Simulation summary

InSbTe3 (R3m, no. 160) was studied in DFT (LDA) (remark: doubtful), where its density of states within about 0.2 eV of the Fermi energy equals 0.196 states/eV per atom.